Compound & Symmetry & Functional & Largest atomic moment [μB] & Magnetisation [T] & Size of the spin polarisation at Fermi level [%] & Lead of parallel spins over the best other order [meV per magnetic atom] \\
\hline
Fe3GeO6 & Ima2 & r2SCAN+U & 3.92 & 0.97 & 100 & -110 \\
monoclinic NiNa$_{2}$IO$_{6}$ & P2$_{1}$/c & r2SCAN+U & 1.81 & 0.32 & 100 & 11 \\